the reaction Ru(PF2)(PF3)* → Ru(PF2)* + PF3* on Ru(0001) was studied in harmonic transition-state theory on rev-vdW-DF2 (remark: this method missed its lab check on barriers), where its log10 kf(200 °C) in s⁻¹ equals 10.0, its log10 kf(300 °C) in s⁻¹ equals 10.5, its log10 kf(400 °C) in s⁻¹ equals 10.9 and its log₁₀(k_−1/s⁻¹), reverse step, per site with θ = 1 for each reacting adsorbate, T = 300 °C equals 10.2.

the dissociation of adsorbed CH₃ into adsorbed CH₂ and H on the Al/Ni-terminated NiAl(110) surface was studied in harmonic transition-state theory on r2SCAN+rVV10//rev-vdW-DF2 (remark: the same calculation in rev-vdW-DF2 missed its lab check on barriers), where its log10 kf(200 °C) in s⁻¹ equals 5.0, its log10 kf(300 °C) in s⁻¹ equals 6.4, its log10 kf(400 °C) in s⁻¹ equals 7.5 and its log₁₀(k_−1/s⁻¹), reverse step, per site with θ = 1 for each reacting adsorbate, T = 300 °C equals 8.4.